DFT results

With r2SCAN, we obtain for diplatinum silicide (space group I4/mmm) (shear plane (011), shear direction [100], remaining stresses zero) a shortest Pt-Si distance (among the unstrained crystal's neighbours, at the highest stress) of 2.4 Å, a longest Pt-Si distance (among the unstrained crystal's neighbours, at the highest stress) of 2.56 Å, a shortest Pt-Pt distance (among the unstrained crystal's neighbours, at the highest stress) of 2.71 Å and a longest Pt-Pt distance (among the unstrained crystal's neighbours, at the highest stress) of 3.00 Å.